DFT results

- Co_ad on free-standing ML 2H-WS2: DFT-HSE06 stable charge state at midgap Fermi level 1 e, upper end of the range of stable charges 1 e, minimum stable charge state 0.00 e
- CH2C(C)C(C)CH2 adsorbed on Ru(0001) already carrying 3.9 O adatoms per square nanometre, supercell area of 1.02 nm²: rev-vdW-DF2 (remark: the layer rearranges into a higher form than its reference, and a lower one may exist) q_ads (Bader) -0.96 e, work function shift upon adsorption -0.48 eV, highest unscaled harmonic adsorbate frequency ω_max 3136 cm-1
- c-silicon, Sn_{Si}-H_{i} complex, M_tot = 0 μ_B at q = +1, M_tot = 1 μ_B at q = 0, metastable state at q = +1: HISS (remark: one charge is never the lowest (negative U)) generalised configuration coordinate offset ΔQ between the +1 and 0 charge states 2.90 amu^½ Å, max. atomic displacement, +1/0 0.25 Å
- HCOOH* dissociation to HCOO* + H* at the (211) surface of iridium: rev-vdW-DF2 (remark: this method missed its lab check) forward barrier Ea,fwd, referenced to the adsorbed reactant 0.24 eV, transition-state level on the energy profile, with the gas-phase reactant as zero -0.87 eV
- Zn-substituted rutile TiO2 (12-f.u. supercell, 1 Zn_Ti, 1 oxygen vacancy), lowest-energy config. found, stress = 0, SG Pm, ideal rutile axes a ≤ b: DFT-PBEsol (remark: the same calculation in PBEsol on the r2SCAN+rVV10 structure missed its lab check) electronic dielectric constant along a 6.57, ε∞ along b 6.57, optical permittivity ε∞ along c 7.64
- alpha-gallium nitride, Fe_{Ga}-V_{Ga} complex, charge -3, spin 5/2, about C1 symmetry, nucleus: N with 3 Ga at 1.91 to 1.94 Å and 1 Fe at 2.03 Å, 2.03 Å from the atom with the most spin: DD-PBE0 on HSE06 geometries isotropic hyperfine parameter A_iso of ¹⁴N 6.21 MHz, dipolar hyperfine coupling T of ¹⁴N (A∥ = A_iso + 2T) 1.04 MHz, ¹⁴N quadrupole coupling constant e²qQ/h -0.98 MHz, Voronoi atomic spin population ρ 0.133 electrons
- aqueous [Co(SO4)(H2O)5]⁺ ion, octahedral, singlet, ligand bound by 1 sulfuryl O; ligand, in any protonation state: sulfate: ωB97M-V/SMD//B3LYP-D4 with 12 explicit outer waters combined IAO charge of all outer-sphere H2O molecules 0.57 e
- wurtzite beryllium oxide, point defect Ru_{Be}, best-case growth conditions for incorporation, μ_Ru = 0 eV and μ_Be = -4.16 eV with the elemental standard states as zero: r2SCAN with HSE06 band edges (remark: not converged with the cell's size; an unsure finite-size correction; not checked against measurements) E_form at the VBM (q = +3) -1.73 eV, E_form at the VBM (q = +2) -1.16 eV, E_form at the VBM (q = -3) 27.05 eV, E_form at the VBM (q = -4) 35.88 eV
- cobalt aluminide (CoAl) [Pm-3m], freestanding 0.8-nm-thick (110)-oriented thin film, slab of 4 atomic layers, ordered F adlayer (8.9 atoms/nm²) on the top surface, 300 K, transport along [1-10]: DFT-PBEsol (remark: not checked against measurements) ballistic conductance per unit width G/W 4.53 G₀/nm, area-specific ballistic conductance G_bal/A 0.439 ×10¹⁵ S/m², specific ballistic conductance (G/A) divided by its bulk value 1.01, σ/σ_bulk in the constant relaxation time approximation with τ = τ_bulk 0.408, fraction of the adsorbate-free film's ballistic conductance along the same lattice direction 0.786
- Mo3Ni2N [P4132], r2SCAN structure: LAK + Boltzmann transport with a constant mean free path (remark: not checked against measurements) transverse Lorentz-force magnetoresistance Δρ/ρ (mean over three axes, B × MFP = 100 T nm) 2.6 %, transverse Lorentz-force magnetoresistance Δρ/ρ (mean over three axes, B × MFP = 1000 T nm) 68 %, longitudinal Lorentz-force magnetoresistance Δρ/ρ0 (three-axis mean, B × mean free path = 100 T nm) 1.5 %, longitudinal Lorentz-force magnetoresistance Δρ/ρ0 (three-axis mean, B × mean free path = 1000 T nm) 23 %
- hydrogenated amorphous silicon carbonitride (SiCN:H) with 39% H (modelled as Si36N22C28H54), reaction Si-H + H2S → Si-SH + H2 of one molecule with one Si-H bond, at one 1.5 Å bond picked for a low product, with the attacked Si bonded to 1 H, 1 N and 2 C, and the leaving H to 1 Si: PBE0-D3(BJ) on r2SCAN+rVV10 geometries (remark: the same calculation in r2SCAN+rVV10 missed its lab check on reaction energies; the glass is a bond-switching model) overall reaction energy from the separated molecule and glass to the reacted glass and gaseous by-product (negative if exothermic) -0.86 eV
- In2O3 with an amorphous structure, reaction In-O + H2O → In-OH + H-O of one molecule with one In-O bond, one typical site: 2.23 Å bond, attacked In with 6 O neighbors, leaving O with 4 In neighbors, angles to the bond 101°, 103° and 114°: rev-vdW-DF2 on r2SCAN+rVV10 geometries (remark: the same calculation in r2SCAN+rVV10 missed its lab check on reaction energies; a learned potential made the glass; other bonds change too; the search is unsure in glasses with a metal; includes a lasting rearrangement of the glass) energy change on reaction, starting from the free gas and the gas-free glass (negative when favoured) 0.63 eV
- SiO2 with an amorphous structure, one Kr atom, passing through a ring of 9 Si and 9 O at one periodic cell's bottleneck, centred 2.18 Å from the nearest atom of the undisturbed structure, closest contact 2.70 Å between Kr of the gas and O of the glass: rev-vdW-DF2 on r2SCAN+rVV10 geometries (remark: not checked against measurements; a learned potential made the glass) percolation barrier for permeation through the glass, measured from the free gas 1.75 eV, activation energy for diffusion, from the most stable site to the top of the easiest path through the glass 2.11 eV
- gaseous AuCl(PF3)⁻, doublet, anion of: chloro(trifluorophosphine)gold: ωB97X-D3(BJ) internuclear separation R(Au–Cl) 2.323 Å, internuclear separation R(Au–P) 2.262 Å, θ_Cl-Au-P 180 degrees
- O_i at the asymmetric 31° (-5 -3 4)/(-3 2 1) GB in θ-CuAl2, ML-potential energy ranking 2 of 88 (1 = lowest energy), solute loading 0.91 atoms per nm²: DFT-PBEsol (remark: not checked against measurements) segregation energy relative to the most stable site in bulk CuAl2 (negative if bound) -0.04 eV
- nitrogen dangling bond (backed by two gallium atoms and one aluminum atom) with added hydrogen near the interface of Al0.25Ga0.75N(0001) with Al2O3, 1.3 Å into the Al0.25Ga0.75N from its (000-1) nitrogen-face interface with Al2O3 (interface 2): DFT-HSE06 (remark: one site in one model; a lower structure may be missing; not checked against measurements) binding energy (positive if bound) relative to interstitial H 5.0 Å into the Al0.25Ga0.75N (Fermi level at the VBM of Al0.25Ga0.75N) 1.77 eV, binding energy (positive if bound) relative to interstitial H 5.0 Å into the Al0.25Ga0.75N (Fermi level at mid-gap of Al0.25Ga0.75N) 3.33 eV, binding energy (positive if bound) relative to interstitial H 5.0 Å into the Al0.25Ga0.75N (Fermi level at the CBM of Al0.25Ga0.75N) 1.69 eV
- β-Si3N4(0001) with a NH2 coverage of 6.0 nm⁻² and a NH coverage of 6.0 nm⁻², etch step (*N)SiF3 + HCOOH(g) → *NH + SiF3(OCHO)(g) (HCOOH breaking the last Si-N back bond; once the site has reacted with 2 HF), 1.50 nm² supercell: r2SCAN+rVV10 zero-point correction to the activation barrier from the adsorbed state 0.01 eV, ZPE(TS) − ZPE(separated reactants) 0.02 eV, change in zero-point energy on adsorption, before reaction 0.01 eV, ZPE correction to the reaction energy (separated reactants → separated products) 0.01 eV
- 4H-silicon carbide, F_{C}-V_{Si} complex, polytype 4H, defect charge -3, local symmetry C1: PBEsol at r2SCAN's lattice d(F–Si) at the defect 1.642 Å
- amorphous In-Ga-Zn-O (In:Ga:Zn = 2:1:1), O atom (bonded to 2 In, 1 Ga and 1 Zn at 1.88 to 2.42 Å), pristine, quenched model 6: HSE06 on r2SCAN geometries (remark: such values missed their lab check; a learned potential made the glass) ¹⁷O QCC (C_Q) -1.56 MHz
- a free-standing (100) film of 10 cation layers cut from tetragonal (P42/nmc) Hf0.5Zr0.5O2, indexed on a 3.6 × 3.6 × 5.2 Å cell, Hf and Zr in alternate planes, bare: r2SCAN+rVV10 (remark: not checked against measurements; it may have no barrier to the lower form; only metastable) out-of-plane distance between metal-ion layers 1 and 2, numbered from each free surface and averaged over the two 1.498 Å, out-of-plane distance between metal-ion layers 2 and 3, numbered from each free surface and averaged over the two 1.964 Å, out-of-plane distance between metal-ion layers 3 and 4, numbered from each free surface and averaged over the two 1.750 Å, out-of-plane distance between metal-ion layers 4 and 5, numbered from each free surface and averaged over the two 1.809 Å, out-of-plane distance between metal-ion layers 5 and 6, numbered from each free surface and averaged over the two 1.790 Å
- bare W(110), surface W atom (bonded to H and 10 W, and to C and Hf of the adsorbate; 0.1 Å above the adsorbate-free surface's top heavy atom) beside reacted HfCp2Cl2 (split into C10H9ClHf (on W), H (on W) and Cl (on W)), coverage 0.88 per nm²: PBEsol ΔSCF on r2SCAN+rVV10 geometries (remark: its lab check passed, but had no case like this; other products may be lower) W 4f7/2 core-electron binding energy (CEBE) from EF on a scale anchored to one measured line 31.28 eV, W 4f7/2 core-level shift with respect to the substrate line -0.11 eV
- wurtzite aluminum nitride [P6_3mc], point defect Be_{Al}, q = -1, defect density 1×10²⁰ cm⁻³, without phonon-carrier scattering: HSE06 (partly with r2SCAN force constants) + T-matrix and Boltzmann transport (remark: the same calculation in r2SCAN missed its lab check on dopants that give free carriers) avg. phonon-defect scattering rate (ΔM only, f = 2 THz) 0.049 ns⁻¹, avg. phonon-defect scattering rate (ΔM only, f = 3 THz) 0.24 ns⁻¹, avg. phonon-defect scattering rate (ΔM only, f = 4 THz) 0.73 ns⁻¹, avg. phonon-defect scattering rate (ΔM only, f = 6 THz) 3.6 ns⁻¹, avg. phonon-defect scattering rate (ΔM only, f = 8 THz) 20 ns⁻¹, avg. phonon-defect scattering rate (ΔM only, f = 12 THz) 73 ns⁻¹
- clean Cu(110) surface after uptake of 11.2 O atoms/nm², 0.72 nm² supercell: r2SCAN+rVV10 (remark: a rebuilt layer, which a real surface needn't reach; r2SCAN+rVV10's magnetism here may be an artefact) N_broken (back bonds, per cell) 24
- Ta_ad on free-standing ML 2H-WSe2: DFT-HSE06 (remark: the same atoms are lower as another defect; such sites, shapes and spins missed their lab check) μ_spin, net, at charge +1 0.0 Bohr magnetons, distance from Ta to the nearest Se atom, charge state q = +1 2.41 Å, out-of-plane height of Ta above the monolayer's outer atomic plane in the +1 charge state 0.19 Å, Bader partial charge on the Ta atom, cell charge +1 1.23 e, μ_spin, net, at charge 0 1 Bohr magnetons, distance from Ta to the nearest Se atom, charge state q = 0 2.42 Å